Computed values

SiO2 on polar 4H-SiC surfaces, added C atom (bonded to 2 O at 1.26 to 1.30 Å and 1 Si at 1.90 Å; 1.9 Å into the amorphous SiO2 from the interface at the C face (000-1) of 4H-SiC) at interstitial C (charge +2; 1.9 Å into the amorphous SiO2 from the interface at the C face (000-1) of 4H-SiC) in a stack; HSE06 (remark: one small model of the interface); q_C (IAO, ground state) 0.35 e